When Zn2HgS2Te in Cm (cell parameters taken from Cd2HgS2Te) is calculated with PET-MAD-S 1.6 (machine-learned potential), the K0 is 26 GPa.

We ran PET-OMAD-S (machine-learned potential) on TaP in I41md (+0.8% uniaxial strain along [110]) and found that its strain energy is 1.225 meV per atom and its uniaxial tensile stress (negative in compression) is 3.035 GPa.

We ran DFT (PBEsol) on LiIrS2 in P-3m1 and found that its cell volume per atom is 16 Å3/atom.

When Cu6Al in R-3 is calculated with r2SCAN meta-GGA, the calculated Eg is 0.0 eV.

We ran HSE06 hybrid DFT on Pd2CuSn in P4/mmm (cell parameters taken from Pd2AgSn) (remark: without LO-TO splitting) and found that its highest phonon wavenumber at q = 0 (without LO–TO splitting) is 170 1/cm.

When CsCuC2 in P42/mmc is calculated with r2SCAN meta-GGA, the cell volume per atom is 28 Å3/atom.

When Mg3Pt3Zn2 in Immm ((001) biaxial strain, ε = +1%) is calculated with r2SCAN meta-GGA, the largest Mg–ligand distance in the first coordination shell is 2.907 Å and the strain perpendicular to the (001) plane is -1.112 %.

When ordered Ag2FeSnSe3.5S0.5 in Pm is calculated with r2SCAN+rVV10, the largest on-site spin moment is 3.384 μB.